| crystal | symmetry | system | method | result |
|---|---|---|---|---|
| La$_2$PbO$_4$ | Cmcm | - | TASK | calculated band-gap energy 4.02 eV |
| FePd$_3$Co$_2$ | Pmm2 | uniaxial [001] strain of -1.5% | EAM (force field) | average volume per atom 13.2 Å^3/atom |
| VBBiO | P4/nmm | - | DFT-LDA | density of states within about 0.2 eV of the Fermi energy 0.502 states/eV per atom; spin polarisation in the vicinity of the Fermi level 36.12 %; largest on-site spin moment 1.557 μB |
| 211 MAX phase AlTa$_2$C | - | P = 10 GPa | HSE06 hybrid DFT | density of states within about 0.2 eV of the Fermi energy 0.261 states/eV per atom |